DFT results

Crystal, Case, Theory, Remark, net areal density of Ir atoms added per cycle at 200 °C [atoms/nm²]
"thermal ALD of iridium on the Ir(111) surface by sequential pulsing of (methylcyclopentadienyl)(1,5-cyclooctadiene)iridium(I) and H2", "doses: 10 Pa for 2 s then 100 Pa for 10 s, with 5 s purges, cod: 1,5-cyclooctadiene", a mean-field microkinetic model on rev-vdW-DF2 (worse than guessing on published processes), "this model missed its lab check; the model has no sink for the precursor's carbon, so any that stays limits growth; no growth of Ir; that may be false, as this functional puts deposition too far uphill", 0.00